Computed values

- InGaZnO4 quenched into the amorphous state at 270 K ps⁻¹, Ga atom (bonded to 5 O at 1.92 to 2.04 Å), pristine structure from quench run 7: DFT (r2SCAN) (remark: such values missed their lab check; a learned potential made the glass) ⁷¹Ga C_Q 16.1 MHz, EFG tensor asymmetry 0.88